First-principles data

| Formula | Space group | Case | Functional | Remark | Isotropic part of the ¹⁷O hyperfine tensor [MHz] | ¹⁷O dipolar hyperfine coupling T (A∥ = a_iso + 2T) [MHz] | ¹⁷O CQ [MHz] | Integrated spin magnetization in the atom's Voronoi volume [electrons] |
|---|---|---|---|---|---|---|---|---|
| alpha-quartz SiO2 | P3221 | interstitial Pt, charge -1, spin 1/2, about C1 symmetry, nucleus: O with 2 Si at 1.60 to 1.63 Å, 3.17 Å from the atom with the most spin | DD-PBE0 on HSE06 geometries | this charge is never the stable one | -14.7 | -2.24 | -5.70 | 0.021 |
| HfO2 | Pca21 | vacancy of Hf next to a vacancy of O, charge -1, spin 1/2, on the O site with 3 Hf at a mean 2.10 Å, about C1 symmetry, nucleus: O with 3 Hf at 2.09 to 2.10 Å, 2.71 Å from the atom with the most spin | DD-PBE0 on HSE06 geometries | this charge is never the stable one; the electron may be partly the host's own | -5.17 | -3.72 | 1.37 | 0.020 |
| alpha-Al2O3 | R-3c | C on Al's site, charge +3, spin 1, about C1 symmetry, nucleus: O with 3 Al at 1.79 to 1.86 Å, 2.67 Å from the atom with the most spin | DD-PBE0 on HSE06 geometries | - | -4.39 | -2.59 | 3.76 | 0.033 |